CuO2 (space group No. 227), at 4 GPa by PBE+U -> magnetic moment per atom 0.33 μ_B/atom